At the PBEsol level, NiAg2Cu3Ir (Cm) shows a density of states within about 0.4 eV of the Fermi level of 0.924 states/eV per atom and an energy of mixing from NiAg2Cu4 and NiAg2Ir4 in the Cm structure of 64.77 meV/atom.

At the r2SCAN level, PdAu (No. 12) (remark: doubtful: the average over energy may be far from the value at the Fermi level itself, and can even change the other way) shows a density of states within about 0.4 eV of the Fermi level of 0.857 states/eV per atom.

At the AM05 level, Ti3VO8 (No. 21) shows a density of states within about 0.4 eV of the Fermi level of 0.325 states/eV per atom, a spin polarisation near the Fermi level of 81.75 % and a largest spin moment on one atom of 0.828 μB.

At the vdW-DF3-opt1 level, neutral H in an interstitial position in Au8Cu3 (No. 12) (33-atom host supercell) shows a density of states within about 0.4 eV of the Fermi level of 0.288 states/eV per atom.

According to PBEsol, a Si dopant on a Ga site in Sc2Pt2Ga (No. 71) (1 out of 6) has a density of states within about 0.4 eV of the Fermi level of 0.674 states/eV per atom.

According to LDA, T′-phase La2CuO4 has a density of states within about 0.4 eV of the Fermi level of 0.332 states/eV per atom.

At the mBEEF level, a Mn dopant on a Co site (site 2 of 3) in RuCo5Cu2 (No. 187) (doped with 20% manganese) shows a density of states within about 0.4 eV of the Fermi level of 0.777 states/eV per atom, a spin polarisation near the Fermi level of -33.02 %, a net spin moment of the cell of 10.93 μB and a largest spin moment on one atom of 3.266 μB.

According to HSE06, a neutral Hf interstitial in Hf5Ga2C3 (No. 2) (30-atom host supercell) has a density of states within about 0.4 eV of the Fermi level of 0.196 states/eV per atom.